First-principles data

r2SCAN predicts that tetragonal Rb$_{3}$KS$_{2}$ in P-4m2 has a unit cell dimension a of 5.435 Å, a lattice parameter c of 7.685 Å, a calculated density of 2.630 g/cm³, a ⟨d$_{NN}$⟩ of 3.320 Å and a mean separation ⟨d⟩ between rubidium and its 4 closest neighbors of 3.337 Å. r²SCAN+D3(BJ) gives As3PS6 in P21 an average electron effective mass of 1.28 m0. PBEsol predicts that Cu2GaPSe4 in I-42m has a formation enthalpy of -0.1 eV atom⁻¹. LDA predicts that cubic Ta$_{2}$WNb in F-43m has a volume per atom of 17 Å3/atom. PBEsol gives monoclinic HgMgZnS$_{3}$ in Cm a G$_{H}$ of 19.90 GPa, a VRH-averaged elastic modulus E of 54.03 GPa, a highest Γ-point phonon frequency of the simulation cell of 355.0 cm^-1, a ΔE$_{mix}$ vs. R3m HgZn$_{2}$S$_{3}$ and R3m HgMg$_{2}$S$_{3}$ of 5.420 meV atom⁻¹, a Poisson's ratio ν$_{H}$ in the Hill approximation of 0.358 and a polycrystalline longitudinal sound velocity of 4.328 km/s. TM predicts that monoclinic InAl$_{3}$N$_{3}$As in Pm has a N(E) within ~0.2 eV of E$_{F}$ of 0.071 states/eV per atom. HSE06 gives rhombohedral magnesium hafnate (MgHfO$_{3}$) in R-3 (remark: doubtful: two programs disagree under PBEsol) a formation enthalpy of -3.2 eV atom⁻¹. PET-OMAD-S (machine-learned potential) gives rock-salt barium selenide in Fm-3m a G$_{H}$ of 20.59 GPa, a VRH-averaged elastic modulus E of 52.54 GPa, an elastic constant C$_{11}$ of 89.51 GPa, an elastic constant C$_{12}$ of 13.88 GPa, an elastic constant C$_{44}$ of 13.37 GPa and a Poisson's ratio ν$_{H}$ in the Hill approximation of 0.276. HSE06 predicts that Ti2AlSiGe in Imm2 has a N(E) within ~0.2 eV of E$_{F}$ of 0.352 states/eV per atom, a G$_{H}$ of 83.67 GPa, a VRH-averaged elastic modulus E of 209.3 GPa, a Poisson's ratio ν$_{H}$ in the Hill approximation of 0.251, a polycrystalline longitudinal sound velocity of 7.200 km/s and an isotropic aggregate V$_{S}$ of 4.154 km/s. r2SCAN predicts that trigonal NiCu$_{3}$Ag$_{2}$ in P-3m1 (under uniaxial strain of +1% in the [0001] direction) has a N(E) within ~0.2 eV of E$_{F}$ of 0.445 states/eV per atom, an energy difference ΔE with respect to the unstrained lattice of 0.799 meV atom⁻¹ and a tension-positive uniaxial stress of 1.627 GPa. evGW@r²SCAN predicts that Y2AlInBr8 in P-1 has a theoretical E$_{g}$ (direct) of 3.968 eV. HSE12s gives cubic PdLiIn$_{2}$ in Fm-3m a lowest Γ-point phonon frequency excluding acoustic modes (imaginary reported as negative) of 118.5 cm^-1. r2SCAN predicts that orthorhombic ruthenium diboride ((100) biaxial strain, ε$_{∥}$ = +1%, ε$_{⊥}$ = 0) has a lowest Γ-point phonon frequency excluding acoustic modes (imaginary reported as negative) of 136.8 cm^-1. rev-vdW-DF2 gives Ti2RhPtGe2 in P-6m2 a N(E) within ~0.2 eV of E$_{F}$ of 0.657 states/eV per atom. PBEsol gives Sr3PbSe4 in P4/mmm (-0.5% biaxial strain in the (001) plane) a lowest Γ-point phonon frequency excluding acoustic modes (imaginary reported as negative) of 35.91 cm^-1. PBEsol predicts that rhombohedral Sn$_{3}$AsO$_{4}$F$_{3}$ in R3 has a m$_{h}$* (harmonic average over directions) of 2.501 m0, a G$_{H}$ of 11.20 GPa, a VRH-averaged elastic modulus E of 25.78 GPa, an elastic constant C$_{11}$ of 21.96 GPa and an elastic constant C$_{12}$ of 3.32 GPa. HSE06 predicts that monoclinic Li$_{3}$Au$_{3}$H$_{4}$F$_{2}$ in Cm has a calculated density of 7.663 g/cm³, a ⟨d$_{NN}$⟩ of 1.729 Å, a unit cell dimension a of 5.600 Å, a b of 9.534 Å, a lattice parameter c of 5.596 Å and a conventional-cell β of 108.5 deg. r²SCAN+rVV10 gives triclinic Co$_{4}$Sb$_{3}$AsS$_{4}$ in P1 a volume per atom of 16 Å3/atom. PBEsol gives monoclinic Mg$_{2}$ZnC$_{3}$N$_{6}$ in C2/m (at 16 GPa) a volume per atom of 9 Å3/atom. r²SCAN+D3(BJ)-ATM predicts that tetragonal SrSc$_{2}$S$_{4}$ in I422 has a static dielectric constant κ of 12. r²SCAN+D3(BJ) gives monoclinic Rb$_{2}$HSeI in P2$_{1}$/m a theoretical E$_{g}$ of 3.5 eV. r²SCAN+D3(BJ)-ATM predicts that orthorhombic BeZnSe$_{2}$ in Pmn2$_{1}$ has a static dielectric constant κ of 8. PBEsol gives orthorhombic InGaAlP$_{3}$ in Pmm2 a formation enthalpy of -0.4 eV atom⁻¹. BEEF-vdW predicts that cubic AcSCl in F-43m (biaxially strained by -0.5% in the (111) plane) has a volume per atom of 30 Å3/atom.